compound & symmetry & method & mean electronic relative permittivity & long-wavelength refractive index (mean over directions) \\
\hline
Rb$_{5}$AgO$_{2}$Te & P4/mmm, No. 123 & r²SCAN & 3.221 & 1.795 \\